Simulation summary

We ran r2SCAN+rVV10 on Al₂TiO₅(010)/MgMoO₄(010) and found that its work per unit area to separate the interface into two free surfaces is 0.80 J/m², its shortest nearest-neighbor distance across the interface is 1.98 angstrom and its interface dipole Δ is 0.60 eV.
When PdCu on diamond(001) is calculated with r²SCAN, the interface energy per unit area is 4.14 J/m².
When Sc-for-Ni substitution at the NiGe/Ge interface, NiGe(101) ∥ Ge(111) (1.79×10¹⁴/cm²) is calculated with HSE (remark: another sort of site lies lower; a nearly equal site gives another shift; a lone dopant may differ; an idealized interface; the same calculation in r2SCAN failed its lab check), the electron barrier height is 0.57 eV and the SBH for holes is 0.18 eV.
We ran r2SCAN+rVV10 with HSE06 band edges on a Ta₂Si(101)/hexagonal MoTe₂(0001) stack (remark: this method failed a lab check: a barrier's change between two metals on one substrate) and found that its barrier height ΦBn is 0.37 eV and its barrier height ΦBp is 0.84 eV.